Computed values

r2SCAN+rVV10 predicts that MnHfSe4 (space group P2/m) has a K/μ of 1.61, a longitudinal sound velocity of 3.09 km/s, a shear wave velocity of 1.80 km/s, an average sound speed v_avg of 2.00 km/s, a Debye temperature (ΘD) of 209 K and a minimum lattice contribution to the thermal conductivity of 0.46 W/m-K.
r²SCAN predicts that N5ScTi4 (space group Immm) (remark: metallic, and in good metals electrons carry most of the heat) has a K/μ of 1.43, a longitudinal sound velocity of 10.2 km/s, a shear wave velocity of 6.11 km/s, an average sound speed v_avg of 6.76 km/s, a Debye temperature (ΘD) of 940 K and a minimum lattice contribution to the thermal conductivity of 2.7 W/m-K.
r²SCAN predicts that AlInO6Zn3 (space group R3m) has a K/μ of 3.02, a longitudinal sound velocity of 6.56 km/s, a shear wave velocity of 3.14 km/s, an average sound speed v_avg of 3.53 km/s, a Debye temperature (ΘD) of 467 K and a minimum lattice contribution to the thermal conductivity of 1.4 W/m-K.
r²SCAN gives LaOS (space group Cmce) a K/μ of 2.18, a longitudinal sound velocity of 5.32 km/s, a shear wave velocity of 2.84 km/s, an average sound speed v_avg of 3.17 km/s, a Debye temperature (ΘD) of 350 K and a minimum lattice contribution to the thermal conductivity of 0.84 W/m-K.
r2SCAN+U predicts that Mn3Fe4V6O24 (space group P-1) has a K/μ of 2.29, a longitudinal sound velocity of 6.45 km/s, a shear wave velocity of 3.39 km/s, an average sound speed v_avg of 3.79 km/s, a Debye temperature (ΘD) of 483 K and a minimum lattice contribution to the thermal conductivity of 1.3 W/m-K.
r²SCAN gives IrCuZnGa (space group I-4m2) (remark: metallic, and in good metals electrons carry most of the heat) a K/μ of 3.10, a longitudinal sound velocity of 4.66 km/s, a shear wave velocity of 2.21 km/s, an average sound speed v_avg of 2.49 km/s, a Debye temperature (ΘD) of 313 K and a minimum lattice contribution to the thermal conductivity of 0.90 W/m-K.
r²SCAN gives Au3Ba8 (space group R-3) (remark: metallic, and in good metals electrons carry most of the heat) a K/μ of 2.41, a longitudinal sound velocity of 1.97 km/s, a shear wave velocity of 1.02 km/s, an average sound speed v_avg of 1.14 km/s, a Debye temperature (ΘD) of 93 K and a minimum lattice contribution to the thermal conductivity of 0.17 W/m-K.
r²SCAN predicts that CoFeNi4S8 (space group F-43m) (remark: metallic, and in good metals electrons carry most of the heat) has a K/μ of 2.41, a longitudinal sound velocity of 5.41 km/s, a shear wave velocity of 2.80 km/s, an average sound speed v_avg of 3.13 km/s, a Debye temperature (ΘD) of 373 K and a minimum lattice contribution to the thermal conductivity of 0.98 W/m-K.